Computed values

Hf2Te3OCl4 (Cm) by r²SCAN+D3(BJ) => formation enthalpy -1.7 eV/atom
La2GaAl2Pb (P-6m2) by HSEsol => theoretical VBM–CBM gap 0.0 eV
Hf2STe3 (C2/m), (100)-plane biaxial strain: +1% by r²SCAN+D3(BJ) => (100) out-of-plane strain -0.645 %
Rb2LiAgBr2Cl2 (Pmm2) by hybrid DFT (HSE06) => E_onset (α = 10 μm⁻¹) 5.372 eV, spectral reflectance at 589 nm 7.635 %, RI at 589 nm 1.764, extinction coefficient κ (λ = 589 nm) 0.000, RI at 193 nm 2.055, extinction coefficient κ (λ = 193 nm) 0.205
Zr2AgNi3In2 (P-4m2) by DFT (r2SCAN) => density ρ 8.817 g/cm³, mean nearest-neighbour (NN) spacing 2.735 angstrom, a-axis length 4.487 angstrom, unit-cell parameter c 6.510 angstrom, average Ag-site bond length (8 nearest neighbors) 2.822 angstrom
Ge3H10Cl2N2O4 (P-1) by HSE06+D3(BJ) (remark: doubtful) => directionally averaged hole effective mass (harmonic mean) 5.743 m₀
GdAgOS (P4/nmm) by hybrid DFT (HSE06) => directionally averaged hole effective mass (harmonic mean) 0.625 m₀, polycrystalline shear modulus in the Voigt-Reuss-Hill approximation 35.71 GPa, Hill-averaged Young's modulus 93.71 GPa, elastic constant C11 164.2 GPa, elastic constant C12 63.77 GPa, elastic constant C13 51.12 GPa
TiTa2Mo5 (I4/mmm) by revTPSS (remark: doubtful: it includes the strain energy of another functional's geometry) => formation enthalpy -0.1 eV/atom
Sr2AgAuO4 (C2/m) by DFT (PBEsol) => volume 15 Å^3/atom
Ni9GeSb2 (P4/mmm), -3% axial strain along [001] at fixed cross-section by PET-OMat-S (machine-learned potential) => total energy per atom referenced to zero strain 9.070 meV/atom, uniaxial tensile stress (negative in compression) -8.066 GPa
CrNi2Al3 (P4/mmm), (001)-plane biaxial strain: -2% by DFT (r2SCAN) (remark: not the ground state) => net magnetization 0.0 μ_B/atom
MnCo2Pt5Ni2 (P2/m) by hybrid DFT (HSE06) (remark: doubtful: the cell isn't fully relaxed) => theoretical VBM–CBM gap 0.0 eV